DFT results

According to PBE, Ag_Mg in MgCdSn₂O₆ [R3] (1 out of 4) has a total spin magnetic moment of the cell of 1 μB and a maximum local spin moment of 0.409 μB.
At the PBE level, Bi_S (site 4 of 5) in a sheet of W₂MoS₅Se (1 out of 15) shows a total spin magnetic moment of the cell of 1 μB and a maximum local spin moment of 0.174 μB.